DFT results

α-cristobalite SiO2(101) surface with 4.9 single silanol groups per nm², band of the rock of CH3 bonded to Si (the 2nd highest in wavenumber of 4 such; one mode per cell) at the reacting site after the step O-H* + SiMe3Cl → O-SiMe2Cl* + CH4, A_cell = 1.6 nm² by r2SCAN+rVV10 (remark: such values missed their lab check in r2SCAN+rVV10; the product may have lower forms) -> harmonic wavenumber with D in place of H 695 cm-1